DFT results

Calculations on Tl$_2$Pt$_2$O$_7$ (Fd$\bar{3}$m) with r2SCAN yield an energy separation ΔE to the next valence band of 0.00 eV.
Calculations on BaTiP$_2$S$_8$ (P$\bar{3}$) with r2SCAN yield an energy separation ΔE to the next valence band of 0.49 eV.
Calculations on K$_3$La$_3$ZrSe$_8$ (R$\bar{3}$m) with r²SCAN+rVV10 yield an energy separation ΔE to the next valence band of 0.00 eV.
Calculations on Na2AgSb (Cmcm) with r²SCAN+rVV10 yield an energy separation ΔE to the next valence band of 0.22 eV.
Calculations on NaSrScCl$_6$ (P$\bar{3}$1c) with r²SCAN+rVV10 yield an energy separation ΔE to the next valence band of 0.03 eV.
Calculations on Na$_7$Y$_2$(P$_3$O$_{10}$)(P$_2$O$_7$)$_2$ (P2/c) with r2SCAN yield an energy separation ΔE to the next valence band of 0.00 eV.
Calculations on C$_{13}$H$_{14}$Cl$_2$N$_4$OZn (P2/c) with r²SCAN+rVV10 yield an energy separation ΔE to the next valence band of 0.00 eV.
With r²SCAN+rVV10, we obtain for C14H24N2O16S2 (P-1) an energy separation ΔE to the next valence band of 0.09 eV.
Calculations on Ba$_2$CuF$_7$ (C2/c) with r2SCAN yield an energy separation ΔE to the next valence band of 0.00 eV.
Calculations on RhAsS (Pmn2$_1$) with r2SCAN yield an energy separation ΔE to the next valence band of 0.51 eV.
Calculations on Na$_3$Y$_2$RhO$_6$ (C2/m) with r2SCAN yield an energy separation ΔE to the next valence band of 0.01 eV.
With r2SCAN, we obtain for NbVIr2Sn2 (Pm) an energy separation ΔE to the next valence band of 0.02 eV.
Calculations on NaCdSbS$_3$ (C2/c) with r2SCAN yield an energy separation ΔE to the next valence band of 0.00 eV.
With r2SCAN, we obtain for LiVOF4 (P21/c) an energy separation ΔE to the next valence band of 0.00 eV.
With r2SCAN, we obtain for Hf$_2$TiPd$_4$Sb$_4$ (I$\bar{4}$2m) an energy separation ΔE to the next valence band of 0.35 eV.
With r2SCAN, we obtain for Mg$_3$MoO$_6$ (R3) an energy separation ΔE to the next valence band of 0.00 eV.
Calculations on cubic spinel Zn$_2$GeO$_4$ with r2SCAN yield an energy separation ΔE to the next valence band of 0.00 eV.
With r2SCAN, we obtain for SiO2 (P6522) an energy separation ΔE to the next valence band of 0.00 eV.
Calculations on Na2LiCdCl5 (Cmc21) with r2SCAN yield an energy separation ΔE to the next valence band of 0.00 eV.
With r2SCAN, we obtain for Na$_2$Ge$_2$S$_5$ (Cmcm) an energy separation ΔE to the next valence band of 0.00 eV.
Calculations on La$_4$MgSi$_3$O$_{13}$ (P6$_3$) with r2SCAN yield an energy separation ΔE to the next valence band of 0.02 eV.
Calculations on La$_2$Bi$_4$O$_9$ (C2) with r2SCAN yield an energy separation ΔE to the next valence band of 0.31 eV.
Calculations on RbTlGeOSe$_2$ (C2/m) with r²SCAN+rVV10 yield an energy separation ΔE to the next valence band of 0.01 eV.
Calculations on Na$_2$LiMgH$_5$ (Cmc2$_1$) with r2SCAN yield an energy separation ΔE to the next valence band of 0.20 eV.